r2SCAN+rVV10 run on Mg2Sn2AsP3 (space group C2, monoclinic) finished: Sn–P nearest-neighbor distance = 2.52 Å, Mg–P nearest-neighbor distance = 2.53 Å, Sn–As nearest-neighbor distance = 2.59 Å
r²SCAN run on RbVO2(SO4)·3H2O (space group P21) finished: H–O nearest-neighbor distance = 0.97 Å, S–O nearest-neighbor distance = 1.45 Å, V–O nearest-neighbor distance = 1.61 Å, Rb–O nearest-neighbor distance = 2.89 Å
r²SCAN run on Cu3AsS4 (space group P-43m, cubic) finished: Cu–S nearest-neighbor distance = 2.27 Å, As–S nearest-neighbor distance = 2.30 Å
r²SCAN run on Ba2Cu2US5 (space group C2/m) finished: Cu–S nearest-neighbor distance = 2.30 Å, U–S nearest-neighbor distance = 2.68 Å, Ba–S nearest-neighbor distance = 3.08 Å
r²SCAN run on vlodavetsite (Ca2Al(SO4)2ClF2·4H2O) finished: H–O nearest-neighbor distance = 0.98 Å, S–O nearest-neighbor distance = 1.48 Å, Al–F nearest-neighbor distance = 1.75 Å, Ca–F nearest-neighbor distance = 2.22 Å, Ca–Cl nearest-neighbor distance = 2.66 Å
r²SCAN run on Pb4ScSb3O13 (space group R3m, rhombohedral) finished: Sb–O nearest-neighbor distance = 1.94 Å, Sc–O nearest-neighbor distance = 2.09 Å, Pb–O nearest-neighbor distance = 2.28 Å
r²SCAN run on BaTh(PO4)2 (space group C2/c, monoclinic) finished: P–O nearest-neighbor distance = 1.53 Å, Th–O nearest-neighbor distance = 2.37 Å, Ba–O nearest-neighbor distance = 2.82 Å
r²SCAN run on cubic barium bismuthate (space group Fm-3m, cubic) finished: Bi–O nearest-neighbor distance = 2.11 Å, Ba–O nearest-neighbor distance = 3.09 Å
r²SCAN run on hexagonal dysprosium hydroxide (space group P63/m, hexagonal) finished: O–H nearest-neighbor distance = 0.96 Å, Dy–O nearest-neighbor distance = 2.40 Å
r2SCAN+rVV10 run on (O2)SnF5 (space group C2, monoclinic) finished: closest O–O contact distance = 1.14 Å, Sn–F nearest-neighbor distance = 1.92 Å
r2SCAN+rVV10 run on Hg5TeS4 (space group P3m1) finished: Hg–S nearest-neighbor distance = 2.51 Å, Hg–Te nearest-neighbor distance = 2.77 Å
r²SCAN run on silica (space group I-43m, cubic) finished: Si–O nearest-neighbor distance = 1.61 Å
r²SCAN run on BaPtV2O8 (space group C2/m) finished: V–O nearest-neighbor distance = 1.66 Å, Pt–O nearest-neighbor distance = 1.95 Å, Ba–O nearest-neighbor distance = 2.73 Å
r²SCAN run on NaAl(AsO4)F (space group C2/c, monoclinic) finished: As–O nearest-neighbor distance = 1.68 Å, Al–F nearest-neighbor distance = 1.84 Å, Na–F nearest-neighbor distance = 2.23 Å
r²SCAN run on CaB4O6F2 (space group P-1, triclinic) finished: B–O nearest-neighbor distance = 1.35 Å, B–F nearest-neighbor distance = 1.46 Å, Ca–F nearest-neighbor distance = 2.24 Å
r²SCAN run on Bi3NF6 (space group Pbcm) finished: Bi–F nearest-neighbor distance = 2.23 Å, Bi–N nearest-neighbor distance = 2.24 Å